[r2SCAN + spin-orbit coupling] HgS2Zn (I-42d, tetragonal) (remark: The undoped crystal's own electrons and holes change the coefficient by 10 μV/K or more up to 10¹⁸ per cm³ at 900 K, and the second set's often at heavier doping and lower temperature too. Those values hang on the gap, and on giving electrons and holes the same relaxation time. r2SCAN usually makes a gap too narrow. HSE06 gives these bands a gap of 1.62 eV): undoped Seebeck coefficient (a, 600 K) = -575 μV/K, undoped Seebeck coefficient (a, 900 K) = -363 μV/K, undoped Seebeck coefficient (c, 600 K) = -561 μV/K, undoped Seebeck coefficient (c, 900 K) = -352 μV/K
[r2SCAN + spin-orbit coupling] IrS4Sb (C2/m, monoclinic) (remark: The undoped crystal's own electrons and holes change the coefficient by 10 μV/K or more up to 10¹⁸ per cm³ at 900 K, and the second set's often at heavier doping and lower temperature too. Those values hang on the gap, and on giving electrons and holes the same relaxation time. r2SCAN usually makes a gap too narrow. HSE06 gives these bands a gap of 1.78 eV): undoped Seebeck coefficient (600 K) = -15 μV/K, undoped Seebeck coefficient (900 K) = 50 μV/K